formula; case; functional; remark; result
clean Co(0001) surface; "Si atom (bonded to 3 H and N, and to 3 Co of the surface; one of 2 alike) of intact adsorbed trisilylamine, adsorbate coverage of 1.19 per nm²"; r2SCAN on r2SCAN+rVV10 geometries; at best metastable, as a reacted form is lower; "initial-state Bader charge of Si (no core hole) 2.26 e; q_Bader(Si) with the core hole (hole charge included) 1.22 e; gain in QTAIM electron population of the adsorbate due to the core hole (exaggerates the charge transfer) 1.08"
amorphous GaZnO_x (Ga/Zn = 1/2); O atom (neighbours Ga at 1.87 Å (which has 4 O), Zn at 1.97 Å (4 O), Zn at 2.00 Å (4 O), Zn at 2.17 Å (4 O)), defect-free quenched configuration #1, spectral broadening 1 eV, measured ZnO peak used as the energy calibration standard; r2SCAN with a full core hole; "such values missed their lab check; a learned potential made the glass"; "oxygen K-edge XAS onset (0.25 Mb cross-section threshold) 532.58 eV; centre of gravity of the oxygen K-edge X-ray absorption spectrum over 528–548 eV 538.65 eV; 1st peak energy in O K-XANES (of 3 peaks) 534.2 eV; photon energy of O K-edge absorption peak 2 of 3 538.7 eV; O K-edge absorption peak energy (3rd of 3 peaks) 543.3 eV"
Pb-alloyed SrTiO3 perovskite with 2 Pb on the Sr sublattice per 8 formula units; single SQS, zero stress, space group Pm, pseudocubic axes a ≤ b ≤ c; PBEsol on r2SCAN+rVV10 geometries; this method missed its lab check; "high-frequency dielectric constant along a 6.61; high-frequency dielectric constant along b 6.49; optical dielectric constant along the c axis 6.31"
N vacancy near the SiO2/GaN interface, polar faces of GaN; 0.7 Å into the GaN from interface 2, the N face, (000-1), of GaN against SiO2, at a site bonded to 3 Ga + 1 Si, Fermi level at the VBM of GaN, against N2 molecules; HSE06; "one site in one model; not checked against measurements"; "E^f (q = 0) 4.36 eV; E^f (q = -1) 7.21 eV"